First-principles data

With GW (G0W0@PBEsol), we obtain for Ba2Nb2O7 in C2/m, #12 (uniaxially strained by -1.5% along [010]) a calculated band gap Eg of 5.74 eV.
Calculations on CuHg2GaSe4 in I-4 with r2SCAN meta-GGA yield a volume per atom of 25.4 Å³/atom.
Calculations on InGa2AlP4 in P-42m with DD-RSH-CAM yield a calculated Eg^dir of 2.329 eV.
With LAK, we obtain for PbGe8Si3 in P3m1 (+1.5% shear strain between [1-100] and [11-20]) a strain energy per atom of 0.906 meV/atom and a shearing stress of 0.783 GPa.
Calculations on TeSeO4 in Ima2, #46 with HSE06 hybrid DFT yield a ρ_calc of 4.624 g/cc, an avg. NN distance rNN of 1.758 Å, a length of lattice vector a of 6.736 Å, a lattice constant b of 12.70 Å and an average distance from Se to its 3 nearest neighbors of 1.700 Å. In the lab, TeSeO4 (Cc) shows a density of 4.927 g/cm³ (X-ray diffraction).
With GGA-PBEsol, we obtain for ordered BaMnSn0.75Ge0.25 in I4mm, #107 (remark: not the ground state) a stiffness matrix element C13 of 20.09 GPa, a stiffness matrix element C33 of 43.71 GPa, a stiffness matrix element C44 of 13.64 GPa, a maximum local spin moment of 3.612 μ_B, a Poisson's ratio νH in the Hill approximation of 0.258 and an aggregate compressional wave velocity VP of 3.112 km/s.
Calculations on Nb11Os in Immm, #71 (at p = 12 GPa) with r2SCAN+SOC yield a DOS within ~0.4 eV of EF of 0.998 states/eV per atom.
With r2SCAN meta-GGA, we obtain for Nb4Al3 in P6/mmm, #191 a calculated band gap Eg of 0.00 eV.